DFT results

BaLaZn2Si2 (barium lanthanum zinc silicide) (No. 12)
functional: r²SCAN
unit-cell parameter a: 7.393 angstrom
cell length b: 4.274 angstrom
lattice parameter c: 9.347 angstrom
calculated density: 5.208 g/cc
mean nearest-neighbour distance: 2.775 angstrom
mean nearest-neighbour (NN) distance of barium for a coordination number of 12: 3.549 angstrom

Cr7Ge (chromium germanide) (No. 200)
functional: DFT-LDA
DOS within ~0.2 eV of EF: 0.943 states/eV per atom

rock-salt indium(II) telluride, +2.4% biaxial strain in the (111) plane
functional: GGA-PBEsol
remark: without LO-TO splitting
highest optical phonon frequency at Γ: 86 cm⁻¹

MgTe (Fm-3m), +3% biaxial strain in the (111) plane
functional: GGA-PBEsol
energy difference ΔE with respect to the unstrained lattice: 13.68 meV/atom
average in-plane stress (σxx + σyy)/2 (tensile > 0): 2.730 GPa

Co3Ni (Pm-3m)
functional: GGA-PBEsol
V/N: 10.4 Å³/atom

wurtzite cadmium(II) telluride, -1% uniaxial strain along [0001]
functional: GGA-PBEsol
softest optical mode frequency at q = 0 (negative if unstable): 25.15 cm⁻¹

Hf2CSn MAX phase, +6.75% shear strain between [1-100] and [0001]
functional: r²SCAN
DOS within ~0.2 eV of EF: 0.362 states/eV per atom
energy difference ΔE with respect to the unstrained lattice: 25.26 meV/atom
shear stress component: 6.545 GPa

VZr2Se3S3 (No. 1)
functional: HSE12s
net magnetic moment μ: 0.11 μ_B/atom